| Crystal | Symmetry | Case | Functional | Remark | Result |
|---|---|---|---|---|---|
| Al3Li | Pm-3m | Al vacancy | RPBE | the same calculation in r2SCAN missed its lab check on diffusion in compounds; its lowest form is Li vacancy plus Li on Al's site | migration energy ΔE$_m$ 0.67 eV; diffusion activation energy Q, E$_f$ + E$_m$, stoichiometric composition at 300 °C 1.49 eV; energy of the migration saddle point above the unreconstructed defect configuration 0.62 eV |
| amorphous WO$_3$ with an OH density of 4.1 nm⁻², as a model of native W oxide | - | reaction O-H* + HfCpCl3 → O-Hf(C5H5)Cl2* + HCl (HfCpCl3 = trichloro(cyclopentadienyl)hafnium), lateral cell area 1.46 nm², under 10 Pa of gas | transition-state theory on optB88-vdW//r2SCAN+rVV10 | r2SCAN+rVV10 missed its lab check on sticking probabilities; a lower path may exist; one patch of a glass that a learned potential made | log10 of the site-normalised net rate (s⁻¹) at 150 °C, parallel reactions not considered 4.0; log10 of the site-normalised net rate (s⁻¹) at 250 °C, parallel reactions not considered 3.4; log10 of the site-normalised net rate (s⁻¹) at 350 °C, parallel reactions not considered 2.5; log10 of the site-normalised net rate (s⁻¹) at 450 °C, parallel reactions not considered 1.8 |
| Al$_3$Ru$_2$ | I4/mmm | randomly located aluminum vacancy defects (V_Al), 3.0 defects per 100 lattice sites, i.e. 5% of the Al sublattice | DFT-PBEsol | - | ρ$_{calc}$ 6.97 g/cm³; volume change relative to the perfect crystal with the same number of lattice sites (uncertainty at least 0.5 percentage points) -1.3 % |
| freestanding HfO$_2$ membrane with (011) faces and 8 cation layers, derived from the polar oIII polymorph (Pca2_1) | - | polar direction c, 3 O → 2 N exchanges at a density of 1 per 37 Å² on each side | one-shot HSE06 on r2SCAN+rVV10 orbitals and geometries | not checked against measurements; includes the effect of the field from its faces' net charge | area-normalized excess energy ΔE/2A (average of both faces, relative to the crystal and free NH$_3$ and H$_2$O at 0 K) 3.397 J m-2; energy with respect to the bulk monoclinic (P21/c) phase and isolated NH$_3$ and H$_2$O molecules at 0 K 1056.1 meV per cation |
| AlCl(NCO) + Cl⁺ dissociation channel of isolated AlCl2(NCO)⁺ | - | - | ωB97M-V//ωB97X-D3(BJ) | not checked against measurements | fragmentation energy at 0 K 7.10 eV |
| Si(001)-(2×1):H surface (termination intact outside the sites involved) | - | band of the scissor of SiH2 bonded to two Si (one mode per cell) at the reacting site before the step Cl* + H* → HCl(g) (with both atoms from the first of two neighbouring top atoms that aren't dimerised (SiH-Cl and SiH-H); each site atom also has an outer H), A$_{cell}$ = 2.4 nm² | r2SCAN+rVV10 | not checked against measurements; this method's intensities are noisy on Si and Ge, and weak ones by twofold or more | IR band intensity per simulation cell (electric field along the surface normal) 17 km/mol |
| Si•(O₂Si) dangling bond near the Si(001)/SiO$_2$ boundary in interface model 2 | - | 0.9 Å into the amorphous SiO2 from interface 1, total charge +1, reaction: Si-H → bare Si + H in a nearby bond | r2SCAN + transition-state theory with a kT/h prefactor | one path at one site in one model; the same calculation in HSE06 missed its lab check | base-10 logarithm of the reverse rate constant (s⁻¹) including zero-point energy at 125 °C 7.3; base-10 logarithm of the reverse rate constant (s⁻¹) including zero-point energy at 400 °C 9.8 |
| Cu(111) (clean surface) | - | inhibitor layer of CF3COOH (bound by CF3COOH → C2O2F3* + ½ H2), slab cell with a surface area of 1.48 nm² | r2SCAN+rVV10 | this method missed its lab check on layers' densities and losses | mean reaction energy of the molecules added between 4 and 4.7 per nm² -1.04 eV; mean reaction energy of the molecules added between 4.7 and 5.4 per nm² -1.16 eV; mean reaction energy of the molecules added between 5.4 and 6.1 per nm² -1.06 eV; mean reaction energy of the molecules added between 6.1 and 6.7 per nm² 1.74 eV |
| wurtzite-structure AlN with 50% of its cation sites occupied by Sc | - | (0001)-oriented film at +1% biaxial strain, single Al$_{24}$Sc$_{24}$N$_{48}$ special quasirandom structure, lowest unconstrained polarization-switching path found for 48 formula units | HSE06 on r2SCAN+rVV10 geometries | not checked against measurements | energy barrier for polarization reversal 24.8 meV per formula unit |
| a-In–Ga–Zn–O with cation ratio In:Ga:Zn = 3:1:2 | - | Zn atom (bonded to 4 O; 1.86 Å from the defect) at an O vacancy (charge +2; the missing O was bonded to 2 In and 2 Zn; nearest metals Zn at 1.9 Å, In at 2.2 Å, In at 2.3 Å, Zn at 2.5 Å and In at 3.6 Å) | LAK on r2SCAN geometries | such values missed their lab check; a learned potential made the glass | electric quadrupole interaction constant C_Q(⁶⁷Zn) 33.5 MHz |
| wurtzite ZnO | P63mc | Mo on Zn's site, charge +4, no free-carrier scattering, 1e20 defects/cm³ | r2SCAN + T-matrix and Boltzmann transport | this method missed its lab check on dopants that give free carriers; the defect's scattering is probably a little low; the change in the bonds probably reaches beyond the atoms calculated; the longest shear waves are probably too slow; rough, as a distortion around the defect is nearly unstable | average phonon-defect scattering rate at 0.5 THz 0.78 ns⁻¹; average phonon-defect scattering rate at 1 THz 7.9 ns⁻¹ |
| polar orthorhombic (Pca21) ZrO2 with Gd on 6.25% of the cation sites and compensating vacancies on 1.56% of the O sites | - | (111) film at 0% biaxial strain, one quasi-random Zr30Gd2O63 cell, uniform polarization reversal with the polar and spacer layers swapping roles | DFT-PBEsol | not checked against measurements | energy barrier for polarization reversal 20.9 meV per formula unit; energy of the polarization-reversed state with respect to the starting state, for a fixed dopant arrangement 6.5 meV per formula unit; P$_s$ along c (ΔP/2) 48.4 μC/cm2 |
| process RuCl(NH2)(g) + e⁻ → Ru(NH2)(g) + Cl⁺(g) + 2e⁻ | - | - | B2GP-PLYP-D3(BJ)//ωB97X-D3(BJ) | not checked against measurements | thermochemical reaction threshold ΔE(0 K) 16.96 eV |
| B(OH)$_2$ → B(OH) + OH (gas phase) | - | - | B2GP-PLYP-D3(BJ)//ωB97X-D3(BJ) | not checked against measurements | dissociation energy at 0 K 4.25 eV |
| Al in place of Hf at the head-to-tail 90° domain wall on (011) in polar orthorhombic (Pca21) Hf0.5Zr0.5O2 | - | a twin that exchanges b and c, by the operation (a,c,b), cations ordered in planes that alternate along a, charge -1, defect at (0, 0, 0) of the non-polar parent's cell, one defect per 75 Å² of wall | LDA on r2SCAN+rVV10 geometries | not checked against measurements; the periodic cell distorts the wall's potential step; the wall slides freely from some places; uncorrected for its images' field, which can attract the wall | defect–domain-wall binding energy (positive = attractive) 0.277 eV |
| clean TiN(100) | - | reaction Mo(C6H6)2 → C12H11Mo* + H* (by C-H scission, on the surface's metal atoms) at a full inhibitor layer of aniline (bound by aniline → C6H6N* + ½ H2; 4.5 per nm²), less one molecule per cell,, lateral cell area 1.78 nm², under 10 Pa of gas | transition-state theory on optB88-vdW//r2SCAN+rVV10 | not checked against measurements; a structure isn't fully relaxed; assumes that the H is carried off; other bonds change too; with estimated vibrations | log10 of the site-normalised net rate (s⁻¹) at 150 °C, parallel reactions not considered -1.6; log10 of the site-normalised net rate (s⁻¹) at 250 °C, parallel reactions not considered -1.0; log10 of the site-normalised net rate (s⁻¹) at 350 °C, parallel reactions not considered -0.8 |
| gas-phase oxidative addition Ir(Me-amd)(CO)2 + H2 → IrH2(Me-amd)(CO)2 | - | Me-amd: N,N'-dimethylacetamidinate | ωB97X-D3(BJ) | - | H···H separation in the product (cleaved bond) 2.16 Å; Mayer bond order of the broken H–H bond in the product 0.02; Ir-H distance (shorter new bond in the product) 1.59 Å; Ir-H Mayer bond order (shorter new bond in the product) 0.88; Ir-H distance (longer new bond in the product) 1.62 Å; Ir-H Mayer bond order (longer new bond in the product) 0.85 |
| amorphous Al2O3 with 7.2 OH per nm² | - | reaction BuNH2 → C4H10N* + H* (by N-H scission; BuNH2 = butylamine), 1.11 nm² cell | ωB97M-V//r2SCAN+rVV10 | not checked against measurements; one patch of a glass that a learned potential made; the slab has a lower form | reaction energy with the products still adsorbed, referenced to the separated reactants -0.41 eV |
| reaction Pt(CH3)3(Cp)* → Pt(CH2)(CH3)2(Cp)* + H* on Si-terminated PtSi(011) (axes b < a < c) | - | - | harmonic transition-state theory on optB88-vdW//rev-vdW-DF2 | the same calculation in rev-vdW-DF2 missed its lab check on barriers | decadic logarithm of the forward rate coefficient in s⁻¹ at 200 °C 0.5; decadic logarithm of the forward rate coefficient in s⁻¹ at 300 °C 2.5; decadic logarithm of the forward rate coefficient in s⁻¹ at 400 °C 3.9; log10 of the backward rate constant in site⁻¹ s⁻¹ at 300 °C and unit coverages -16.0; log10 of the reactive sticking coefficient at 300 °C -7.9 |
| Ag–Br bond in gas-phase AgBr | - | - | r2SCAN-D4//ωB97X-D3(BJ) | not checked against measurements; includes a large, rough spin-orbit shift | dissociation energy at 0 K 2.84 eV |
| wurtzite CoO(0001) with 5.7 bridging OH per nm² (a model of native cobalt oxide) | - | reaction O-H* + HfCl4 → O-HfCl3* + HCl at a full inhibitor layer of aniline (bound by aniline + OH* → C6H6N* + H2O; 3.6 per nm²), lateral cell area 1.40 nm², under 10 Pa of gas | transition-state theory on HSE06-D3(BJ)//r2SCAN+rVV10 | not checked against measurements; a higher saddle may lie on the way; from a constrained structure, not a true saddle; the rate leaves out the wait in a deeper state, so may be far too fast; with estimated vibrations | Arrhenius activation energy for reaction from the adsorbed state (250 °C) 0.93 eV; log10 of the first-order rate constant for reaction of the adsorbed species, in s⁻¹, at 250 °C 4.1; lg of the reactive collision probability at the surface at 250 °C 0.0 |
| SiO$_2$ (amorphous, low density) | - | one HF molecule, passing through a ring of 11 Si and 11 O at one periodic cell's bottleneck, centred 2.4 Å from the nearest atom of the undisturbed structure, closest contact 1.67 Å between H of the gas and O of the glass | transition-state theory on r2SCAN+rVV10 | not checked against measurements; the glass is a bond-switching model; may hold only below about 10^4 Pa; one of the path's saddles is unconfirmed, so the barrier may be too low; uncertain by an order of magnitude or more; a real film may be far more permeable | log₁₀[P/(mol m⁻¹ s⁻¹ Pa⁻¹)] (that cell, dilute gas, 25 °C) -12.8 |
| amorphous In-Ga-Zn oxide (In:Ga:Zn = 1:2:1) | - | Ga atom (bonded to 4 O; to 5 O without the defect; 2.31 Å from the defect) at an O vacancy holding one H (charge +1; as H on metal; the missing O was bonded to 3 Ga; nearest metals Ga at 1.9 Å, Ga at 2.3 Å, Ga at 2.3 Å, Zn at 2.5 Å and Ga at 3.4 Å) | LAK on r2SCAN geometries | such values missed their lab check; a learned potential made the glass | NQCC C_Q for Ga-71 -20.6 MHz |
| tantalum(III) nitride | P$\bar{6}$2m | oxygen in an interstitial position, most stable position, O coordination: 4 Ta + 6 N | DFT-r2SCAN | - | smallest ħω of the three localized O modes in a rigid host lattice 82 meV; ħω_2 of O in the frozen host (ω$_1$ ≤ ω$_2$ ≤ ω$_3$) 83 meV; highest of the three localised-mode energies of oxygen (frozen host) 85 meV |
| hexagonal molybdenum monophosphide | - | no grain boundaries, completely diffuse surface scattering, orientation average | r2SCAN+SOC + a Boltzmann size-effect model | not checked against measurements; its bulk resistivity comes from a calculation that missed its lab check | 295 K resistivity of a square nanowire, 5 nm × 5 nm cross-section 34.2 uOhm cm; 295 K resistivity of a square nanowire, 10 nm × 10 nm cross-section 22.5 uOhm cm; 295 K resistivity of a square nanowire, 20 nm × 20 nm cross-section 16.7 uOhm cm; 295 K resistivity of a square nanowire, 50 nm × 50 nm cross-section 13.3 uOhm cm |
| rutile titanium(IV) oxide | P4$_2$/mnm | hydrogen–hydrogen complex (H$_\text{i}$–H$_\text{i}$), charge +1, spin 1/2, about C1 symmetry, nucleus: O with 3 Ti at 1.85 to 2.04 Å, 2.04 Å from the atom with the most spin | DFT-HSE06 | this charge is never the stable one | ¹⁷O A-tensor eigenvalue of smallest magnitude 0.11 MHz; principal component of A(¹⁷O) with the second-largest magnitude 7.81 MHz; largest-magnitude principal value of the ¹⁷O hyperfine tensor 9.61 MHz; core contribution to the ¹⁷O Fermi contact term -1.02 MHz |
| an extra Cu atom in amorphous Ta3N5 | - | Fermi level at mid-gap | HSE06 on r2SCAN geometries | not checked against measurements; a learned potential made the glass | energetically favoured charge state 1 e |
| one adsorbed Rh atom at an A-type step (square microfacet) of Rh(111) with an alternating Rh–Sb step edge | - | - | r2SCAN+rVV10 | the adatom is metastable, as it's lower once it enters or rearranges the surface; the slab's magnetism may be an artefact; the added element's arrangement is assumed | relative energy of the lower-edge step site (terrace = 0) -1.115 eV |
| InGaZnO$_4$ with an amorphous structure | - | O atom (bonded to 1 In and 2 Ga; 2.62 Å from the defect) at interstitial H (charge -1; as H on metal; nearest metals Zn at 1.6 Å, In at 2.1 Å, Zn at 2.8 Å, In at 3.0 Å and Ga at 3.3 Å) | HSE06 on r2SCAN geometries | such values missed their lab check; a learned potential made the glass; usually not the lowest form at this charge | nuclear quadrupole coupling constant C_Q of ¹⁷O 6.92 MHz |
| a-In–Ga–Zn–O with cation ratio In:Ga:Zn = 4:1:1 | - | In atom (neighbours O at 2.08, 2.11, 2.17, 2.23, 2.39 and 2.54 Å; nearest metal In at 3.22 Å; 6.06 Å from the defect) at an O vacancy (charge +1; the missing O was bonded to 3 In and 2 Zn; nearest metals In at 2.4 Å, Zn at 2.4 Å, In at 2.5 Å, Zn at 2.5 Å and In at 2.6 Å) | HSE06 on r2SCAN geometries | not checked against measurements; a learned potential made the glass; it may ionize in a larger cell; this method's Ga and In couplings were 30 to 70% too small in two measured radicals; the isotropic part lacks core polarization; this form is never the stable one in HSE06 | isotropic hyperfine constant A$_{iso}$ of ¹¹⁵In 107 MHz; smallest-magnitude principal value of the ¹¹⁵In hyperfine tensor 105 MHz; principal ¹¹⁵In hyperfine coupling constant of intermediate magnitude 105 MHz; ¹¹⁵In HFCC (largest-magnitude principal component) 110 MHz |
| c-indium sesquioxide | - | substitutional copper on the indium site, minimum-energy configuration at every charge state | HSEsol | the supercell may bias an open shell's anisotropy; not checked against measurements | lowest (most negative or least positive) strain derivative of the formation energy among defect orientations, (001) biaxial tension, charge state -1, Fermi level at the valence band maximum 19 meV/%; biaxial strain coefficient of the defect formation energy ((001) plane, tensile positive), highest value over all orientations, charge state -1, Fermi energy at the valence-band edge 47 meV/%; rate of change of the formation energy with uniaxial-stress tensile strain along [110], q = -1, Fermi energy at the valence band edge, lowest value over orientations -25 meV/%; strain coefficient of the formation energy (tension positive) for uniaxial loading along [110] with free lateral relaxation, most positive over orientations, charge -1, Fermi level at E$_V$ 57 meV/% |
| dissociation of adsorbed CH$_2$ into adsorbed CH and H on Pt(111) | - | - | RPBE//rev-vdW-DF2 | not checked against measurements | ΔE of reaction with adsorbates at infinite separation -0.52 eV |